DFT results

Sr2ThLi2Se5 (C2/m), on the lattice of Sr2ThLi2S5 by r2SCAN meta-GGA → lowest zone-centre optic mode frequency (negative when imaginary) 66.14 cm^-1, ⟨ε∞⟩ 5.916, directionally averaged long-wavelength refractive index 2.432